DFT results

B₂NP in #115
functional: DFT (PBEsol)
remark: without LO-TO splitting
ω_max(Γ): 910 cm-1

W3MoS2Se6 in P3m1
functional: r2SCAN+D3(BJ)
remark: without LO-TO splitting
ω_max(Γ): 425 cm-1